Computed values

| Compound | Space group | Method | Remark | Result |
|---|---|---|---|---|
| ThMnCo4 | No. 187 | DFT (r2SCAN) | - | bulk modulus B_0 142 GPa |
| Cu5FeO8 | P-1 | r2SCAN+U | not an altermagnet | degree of spin polarisation of a current flowing in the best direction 0.00 %; largest altermagnetic splitting between spin-up and spin-down bands 0.00 eV; mean altermagnetic band splitting 0.000 eV |
| BaNiH3 | No. 194 | DFT (r2SCAN) | - | shear modulus 28 GPa; modulus of elasticity in tension 73 GPa |
| ZnVO3 | No. 15 | r2SCAN+U | - | calculated density 5.06 g cm⁻³; ΔE vs. competing phases 29 meV per atom |